DFT results

Au on a GaP(100) substrate; r2SCAN with HSE06 band edges (remark: this method failed a lab check: a barrier's change between two contacts on one III–V crystal; this method failed a lab check: a barrier's change between two nitrides or other such compounds on Si or Ge); n-SBH: 1.35 eV; p-SBH: 0.882 eV [measured: Au on GaP: Schottky barrier for electrons 1.3 eV (300 K, n-type, chemically etched surface, I-V), Schottky barrier for holes 0.94 eV (Fermi level above valence maximum at interface, from Schottky barrier data)]
Ni(001)/olivine-type BeAl2O4(100) interface; r2SCAN+rVV10 with HSE06 band edges; n-SBH: 4.79 eV
In(101)/A-type sesquioxide-type La2O3(0001) interface; r2SCAN+rVV10 with HSE06 band edges; n-SBH: 1.69 eV
Mo2N(001) [I4_1/amd]/Ba2HfS4(001) [I4/mmm] interface; r2SCAN+rVV10 with HSE06 band edges (remark: this method failed a lab check: a barrier's change between two metals on one substrate); n-SBH: -0.682 eV; p-SBH: 2.30 eV
Fm-3m Ag(110) on Fm-3m Rb2O(110), fit 3; r2SCAN+rVV10 with HSE06 band edges (remark: this method failed a lab check: a barrier's change between two metals on one substrate); n-SBH: 1.46 eV; p-SBH: 1.28 eV
amorphous In2O3 on GaN; r2SCAN with hybrid band edges (remark: a learned potential made the glass; this method failed a lab check: barrier for electrons); conduction band offset (In2O3 relative to GaN): -1.89 eV [measured: In2O3 on GaN: Schottky barrier for electrons 0.63 eV (298 K, Sn-doped In2O3 (ITO) contact, deposited without oxygen flow, ideality factor 2.10, I-V)]
Rh2Si on a Si(110) substrate; r2SCAN with HSE06 band edges; n-SBH: 0.566 eV; p-SBH: 0.553 eV
Fm-3m Pt(100) on P4/nmm BiOBr(001), fit 2; r2SCAN+rVV10 with HSE06 band edges (remark: this method failed a lab check: a barrier's change between two metals on one substrate); n-SBH: -0.228 eV; p-SBH: 3.02 eV
MnGa(110) [P4/mmm]/CaMg2Bi2(0001) [P-3m1] interface; r2SCAN+rVV10 with HSE06 band edges (remark: this method failed a lab check: a barrier's change between two metals on one substrate); n-SBH: 0.662 eV
P4/mmm SrNb4O6(001) on Cmc21 Si2N2O(010); r2SCAN+rVV10 with HSE06 band edges (remark: this method failed a lab check: a barrier's change between two metals on one substrate); n-SBH: 2.54 eV; p-SBH: 4.11 eV
Pt(110) [Fm-3m]/BaSrTi2O6(100) [I4mm] [perovskite (110)] interface, coincidence cell 2; r2SCAN+rVV10 with HSE06 band edges (remark: this method failed a lab check: a barrier's change between two metals on one substrate); n-SBH: 0.615 eV; p-SBH: 2.69 eV
Pm-3m LaZn(100) on Amm2 BaTiO3(100); r2SCAN+rVV10 with HSE06 band edges (remark: this method failed a lab check: a barrier's change between two metals on one substrate); n-SBH: 0.200 eV; p-SBH: 3.32 eV
Re(0001)/wolframite-type MgWO4(010) interface; r2SCAN+rVV10 with HSE06 band edges; n-SBH: 0.706 eV
YSi2(10-10) [P6/mmm]/Si3Ge(210) [P-4m2] [diamond structure (310)] interface, coincidence cell 4; r2SCAN+rVV10 with HSE06 band edges (remark: this method failed a lab check: a barrier's change between two metals on one substrate); n-SBH: 0.342 eV; p-SBH: 0.483 eV
Al(111) [Fm-3m]/LiC(101) [Immm] interface; r2SCAN+rVV10 with HSE06 band edges (remark: this method failed a lab check: a barrier's change between two metals on one substrate); n-SBH: 0.433 eV; p-SBH: 4.21 eV
Pd(111) [Fm-3m]/Zr2N2S(0001) [P6_3/mmc] interface; r2SCAN+rVV10 with HSE06 band edges (remark: this method failed a lab check: a barrier's change between two metals on one substrate); n-SBH: 0.201 eV; p-SBH: 1.23 eV